Simulation summary

HSE06 ΔSCF on r2SCAN geometries gives an O atom (neighbours Ga at 1.96 Å (which has 5 O), Zn at 1.96 Å (4 O), In at 2.17 Å (5 O), In at 2.22 Å (5 O); 2.54 Å from the defect) at interstitial H (charge -1; as H on metal; nearest metals In at 1.9 Å, In at 2.0 Å, Zn at 2.2 Å, Ga at 3.2 Å and Zn at 3.3 Å) in underdense amorphous InGaZnO₄ of density 5.53 g/cm³ (remark: not checked against measurements; a learned potential made the glass; usually not the lowest form at this charge; without the cell's charged background, about 0.2 eV higher per unit of positive charge) an O 1s core-level binding energy shift relative to the O average in the defect-free film of -0.10 eV.